DFT (PBEsol) run on Sb2O(SO4)2 (C2) finished: formation energy = -1.4 eV atom⁻¹
r2SCAN+U run on Ti3O5 (C2/m) finished: density = 4.16 g/cm^3, decomposition energy ΔE_d (compound minus competing phases) = 42 meV per atom [observed: Ti3O5 (monoclinic, C2/m): density 4.24 g/cm³ (theoretical density)]
a learned potential, Reuss's bound at 300 K, on a structure that the potential relaxed and DFT didn't run on strontium dialuminate (C2/c) finished: MLIP-predicted bulk modulus (Reuss average) at room temperature = 113.7 GPa
DFT (PBEsol) run on Ti3Se4 (P63/m), (21-30) surface finished: WF = 4.6 eV
r2SCAN+rVV10 run on ZnHf4Se8 (F-43m) finished: density = 7.54 g/cm^3, decomposition energy ΔE_d (compound minus competing phases) = 34 meV per atom, crystal binding energy relative to isolated atoms = 5.25 eV atom⁻¹, DOS at the Fermi level = 0.42 per eV per atom
DFT (r2SCAN) run on LiSiB (P63mc) finished: density = 2.45 g/cm^3, decomposition energy ΔE_d (compound minus competing phases) = 110 meV per atom, crystal binding energy relative to isolated atoms = 4.25 eV atom⁻¹
Boltzmann equation in r2SCAN+rVV10, with V's mass set to 24.3 run on MgVS2 (R-3m), temperature: 300, mass of: V, mass: 24.3 finished: average phonon linewidth-to-frequency ratio at room temperature from the r2SCAN Boltzmann transport equation with the mass of one element modified = 1.00 %, share of κ_lat due to interband phonon tunnelling at room temperature (r2SCAN, Boltzmann equation, mass substitution on one element) = 2.00 %, r2SCAN BTE 4ph share of heat-carrying phonon scattering at room temperature with mass substitution on one element = 20.0 %, mean free path above which phonons carry half of the heat at room temperature (Boltzmann transport equation, r²SCAN, altered mass for one element) = 17.3 nm
DFT (r2SCAN) run on Ni2BeAl (Fm-3m), (110) surface, without spin polarization finished: specific surface energy = 2.0 J/m2
r2SCAN+rVV10 run on SbAsTe3 (Pnma) finished: calculated bandgap energy = 0.6 eV
r2SCAN+U run on Tl2NiMnO6 (R3) finished: B_0 = 161 GPa
Boltzmann equation in PET-MAD, on a structure that the potential relaxed and DFT didn't run on Li2HgSnTe4 (I-42m), temperature: 300 finished: average κ_L at room temperature (MLIP, BTE) = 1.95 W/(m·K), largest principal value of the lattice thermal conductivity tensor at room temperature (machine learning interatomic potential, phonon BTE) = 2.22 W/(m·K), lowest directional lattice thermal conductivity at room temperature from the Boltzmann transport equation with a machine-learning interatomic potential = 1.41 W/(m·K), κ_L,max/κ_L,min at room temperature (MLIP, BTE) = 1.57, directionally averaged lattice thermal conductivity κ_L of the isotopically pure crystal at room temperature from the phonon BTE with an ML potential = 1.98 W/(m·K), average phonon broadening relative to mode frequency at room temperature from the BTE with a machine-learning force field = 2.52 %
DFT (r2SCAN) run on V2CrMnSi (R3m), (10-14) surface (remark: may be polar) finished: specific surface energy = 2.5 J/m2
r2SCAN+U run on PuWO6 (R-3) finished: formation energy = -2.3 eV atom⁻¹
PBE0 run on hafnium dioxide (I4/m) finished: formation energy = -3.5 eV atom⁻¹ [observed: HfO2 (monoclinic, P21/c): formation enthalpy -1113 kJ/mol (298 K)]
r2SCAN+U run on NiGe(BO3)2 (R-3) finished: calculated bandgap energy = 4.4 eV
DFT (PBEsol) run on NH4Ga3F9 (P63mc), (11-21) surface (remark: perhaps lowered by a distortion) finished: specific surface energy = 0.1 J/m2
r2SCAN+U run on WBO4 (Amm2) finished: modulus of rigidity (G) = 120 GPa, Young's modulus E = 297 GPa
DFT (r2SCAN) run on Li2PdH3 (Cmmm) finished: formation energy = -0.4 eV atom⁻¹
DFT (r2SCAN) run on Pa5Ni4In (P4/m) finished: total magnetic moment per atom = 0.0 μB per atom
DFT (r2SCAN) run on Cd2Si3Se8 (P-4) finished: average volume per atom = 27 A^3/atom
vdW-DF3-opt2 run on Pt4TeSe3 (Cm) finished: density = 11.57 g/cm^3, decomposition energy ΔE_d (compound minus competing phases) = 40 meV per atom, DOS at the Fermi level = 0.54 per eV per atom
DFT (r2SCAN) run on Ag3Zn5Al3 (P3m1) finished: phonon-limited resistivity at room temperature along the most conductive direction (r2SCAN) = 8.74 μΩ-cm, ρ_max/ρ_min over crystal directions in r2SCAN = 1.23, r2SCAN electron-phonon resistivity at 77 K in the Ziman approximation = 1.64 μΩ-cm, phonon-limited temperature coefficient of resistivity α (r2SCAN, 300 K) = 0.364 % per K, τ_Drude (300 K, r2SCAN) = 10.1 fs, plasma energy ħω_p (r2SCAN) = 6.97 eV
DFT (r2SCAN) run on Heusler LiAg2Sn (Fm-3m), (110) surface finished: WF = 4.2 eV
DFT (r2SCAN) run on Mg2CoH6 (P63mc) finished: formation energy = -0.2 eV atom⁻¹
DFT (r2SCAN) run on NiZr(BO3)2 (R-3) finished: B_0 = 172 GPa
DFT (r2SCAN) run on As2Te2O9 (R-3c), (10-14) surface finished: specific surface energy = 0.6 J/m2
r2SCAN+rVV10 run on LaScTe6 (Pmmn) finished: modulus of rigidity (G) = 22 GPa, Young's modulus E = 58 GPa
DFT (r2SCAN) run on Mg2ZrAlB8 (P2/m) finished: density = 3.63 g/cm^3, decomposition energy ΔE_d (compound minus competing phases) = 131 meV per atom, crystal binding energy relative to isolated atoms = 5.46 eV atom⁻¹, DOS at the Fermi level = 0.11 per eV per atom
DFT (r2SCAN) run on trimanganese silicide (Pm-3m) finished: formation energy = -0.2 eV atom⁻¹ [observed: Mn3Si (Fm-3m): formation enthalpy -136.8 kJ/mol]
DFT (r2SCAN) run on Mn3Al (I4/mmm) finished: formation energy = -0.2 eV atom⁻¹
G0W0@HSE06 run on Tl2CoMnO6 (P21/c), start: HSE06 finished: HSE06+G0W0 band gap = 1.01 eV, G0W0/HSE06 lowest spin-allowed direct bandgap = 1.16 eV, CBM exchange splitting (G0W0, HSE06 starting point) = 0.07 eV, valence band edge spin splitting (HSE06+G0W0) = 0.25 eV
DFT (r2SCAN) run on MnCu7 (I4/mmm) finished: calculated bandgap energy = 0.0 eV